We ran PBE on europium monotelluride (Fm-3m, cubic) (remark: doubtful) and found that its density of states within about 0.2 eV of the Fermi energy is 0.595 states/eV per atom and its DOS spin polarization near EF is 83.59 %.